a 5-layer stack of InSe in AbbA BccB CaaC BccB CaaC stacking, sites lettered from the bottom, anions in capitals by r2SCAN+rVV10 (remark: not checked against measurements) → conduction band minimum relative to the vacuum above (at Γ) -4.579 eV, share of the conduction band minimum on layer 1 from the bottom 13 %, share of the conduction band minimum on layer 2 from the bottom 23 %, share of the conduction band minimum on layer 3 from the bottom 28 %, share of the conduction band minimum on layer 4 from the bottom 22 %, share of the conduction band minimum on layer 5 from the bottom 14 %